DFT results

decomposition of surface-bound SiH2F2 to surface-bound SiHF2 and hydrogen adatom on Mo(110); harmonic transition-state theory on RPBE//rev-vdW-DF2 (remark: it probably has a faster way to split); log10 of the forward rate constant in s⁻¹ at 200 °C 12.7; log10 of the forward rate constant in s⁻¹ at 300 °C 12.8; log10 of the forward rate constant in s⁻¹ at 400 °C 12.8; log10 of the reverse rate coefficient in s⁻¹ per surface site at 300 °C, for unit coverages of the reacting species 10.3; reactive sticking coefficient at 300 °C (log10) 0.0